At the DFT-HSE06 level, a near-interface V_As at the cation-terminated In₀.₅Ga₀.₅As(001)/Al₂O₃ interface (In₀.₅Ga₀.₅As side of interface 1 (upper cation-terminated (001) face, against Al₂O₃), 7.9 Å deep, coordinated by 2 Ga + 2 In) (remark: one site in one model; shallow levels aren't counted) shows a stable charge state for EF from EV to EC in In₀.₅Ga₀.₅As of 1 e.